DFT results

r2SCAN gives an O atom (bonded to 1 In, 1 Ga and 2 Zn; 3.37 Å from the defect) at an O vacancy holding one H (charge +1; as H on metal; the missing O was bonded to 3 In and 1 Ga; nearest metals In at 2.1 Å, In at 2.2 Å, Ga at 2.3 Å, In at 2.3 Å and Ga at 3.3 Å) in non-crystalline InGaZnO₄ (remark: such values missed their lab check; a learned potential made the glass) a quadrupole coupling C_Q of ¹⁷O of -2.96 MHz and a field-gradient asymmetry η of 0.73.